Calculated properties

When Al₄Co₂RhRu (I4/mmm, No. 139) is calculated with r²SCAN, the bulk modulus is 207 GPa.
We ran HISS on AgK₅O₂Se (P4/mmm, No. 123) (in the K₅AgO₂Po lattice) and found that its calculated band gap is 3.17 eV.